Simulation summary

Formula  Symmetry  System  Functional  Result
HfZrNb2O8  I-42m  -  DFT-PBEsol  formation energy referenced to the P-4m2 phases of ZrNbO$_4$ and HfNbO$_4$ 0.069 meV atom⁻¹
W4As3Te2I3  Pm  -  PBE+D3(BJ)  heat of formation 0.11 eV per atom
NiCuIn  No. 156  (11-20) slab, 4.2 Å film  DFT-PBE  average nearest-neighbor distance ⟨d$_{NN}$⟩ 2.574 Å; height difference between the highest and lowest nuclei in the film 3.035 Å; shortest interatomic distance 2.555 Å
Cs$_2$LiGaH$_4$F$_2$  No. 12  titanium substituting for gallium (Ti$_{\mathrm{Ga}}$), 1 in 4  DFT-PBEsol  calculated maximum gap around the Fermi energy 0.965 eV; calculated HOMO-LUMO gap 0.965 eV